Formula & Space group & Case & Functional & Remark & Result \\
\hline
α-quartz GeO2 & P3121 & Y on Ge's site next to Y on Ge's site, charge -1, spin 1/2, about C1 symmetry & DD-PBE0 on HSE06 geometries & this charge is never the stable one & total spin population on the Ge atoms -0.02 electrons; total spin population on the O atoms 1.02 electrons; total spin population on the Y atoms 0.00 electrons \\
diamond-cubic Ge & Fd-3m & P on Ge's site next to a vacancy of Ge, at the measured lattice, charge -2, spin 1/2, about Cs symmetry & r²SCAN on HSE06 geometries & probably depends on the cell's size; sensitive to the k-mesh & total spin population on the Ge atoms 0.99 electrons; total spin population on the P atoms 0.01 electrons \\